{"compound": "V_O+2H near the interface of a-SiO2 on a-InGaZnO4 (model 2)", "system": "0.5 Å into the amorphous InGaZnO4 from interface 1", "method": "hybrid DFT (HSE06)", "remark": "one site in one model; includes a wider rearrangement of the stack; a lower structure may be missing; the passivant doesn't stay bonded at the defect; a nearby site is lower; a lower state of another sort isn't counted; an unsure charge correction; not checked against measurements", "energy change on passivation, atoms exchanged with H2 molecules, Fermi level at midgap of amorphous InGaZnO4 (negative if exothermic) [eV]": -2.96}